Q: What does PET-OMat-S (machine-learned potential) give for CaFe2SiP (I4mm)?
A: The volume is 15 Å³ per atom.